When the C–C complex (Cᵢ–Cᵢ) in 4H-SiC (4H polytype, charge +1, spin 1/2, about Cs symmetry, nucleus: C with 1 C at 1.43 Å and 3 Si at 1.83 to 1.86 Å, 2.38 Å from the atom with the most spin) is calculated with r2SCAN on HSE06 geometries (remark: in a test radical the isotropic part was over 25% off the all-electron value), the isotropic HFCC for ¹³C is 15.5 MHz and the dipolar part of the ¹³C hyperfine interaction, (A∥ − A_iso)/2 is 10.1 MHz.

When the C self-interstitial (Cᵢ) in cubic diamond (C) (charge -1, spin 1/2, about C2v symmetry, nucleus: C with 3 C at 1.30 to 1.40 Å, part of the defect, 1.3 Å from the atom with the most spin) is calculated with r2SCAN on HSE06 geometries (remark: in a test radical the isotropic part was over 25% off the all-electron value), the isotropic HFCC for ¹³C is -29.6 MHz and the dipolar part of the ¹³C hyperfine interaction, (A∥ − A_iso)/2 is -2.46 MHz.

We ran PBEsol on HSE06 geometries on the C–P complex (C_N–P_Si) in beta-Si₃N₄ (charge +1, spin 1/2, on the N site with 3 Si at a mean 1.73 Å, about Cs symmetry, nucleus: C with 1 P at 1.74 Å and 2 Si at 1.84 to 1.85 Å, part of the defect and with the most spin) and found that its isotropic HFCC for ¹³C is 48.3 MHz, its dipolar part of the ¹³C hyperfine interaction, (A∥ − A_iso)/2 is 56.7 MHz and its local spin population from Voronoi analysis is 0.610 electrons.

When C substituting for O (C_O) in baddeleyite (ZrO₂) (charge -1, spin 1/2, on the O site with 4 Zr at a mean 2.21 Å, about C1 symmetry, nucleus: C with 4 Zr at 2.17 to 2.28 Å, part of the defect and with the most spin) is calculated with HSE (remark: this charge is never the stable one), the isotropic HFCC for ¹³C is 22.3 MHz, the dipolar part of the ¹³C hyperfine interaction, (A∥ − A_iso)/2 is 58.2 MHz, the local spin population from Voronoi analysis is 0.696 electrons, the PAW-sphere s spin population of the atom is 0.015 electrons and the p-projected spin magnetization within the atom's PAW sphere is 0.339 electrons.

We ran HSE on the C–C complex (Cᵢ–Cᵢ) in Si (charge -1, spin 1/2, about Cs symmetry, nucleus: C with 3 Si at 1.79 to 1.86 Å, part of the defect and with the most spin) and found that its isotropic HFCC for ¹³C is 53.2 MHz, its dipolar part of the ¹³C hyperfine interaction, (A∥ − A_iso)/2 is 50.7 MHz, its local spin population from Voronoi analysis is 0.593 electrons, its PAW-sphere s spin population of the atom is 0.017 electrons and its p-projected spin magnetization within the atom's PAW sphere is 0.289 electrons.